DFT results

Within r2SCAN+rVV10, averaged at 300 K, CrBiS3 [No. 161] is found to have a direction-averaged hole mass of 0.81 m0.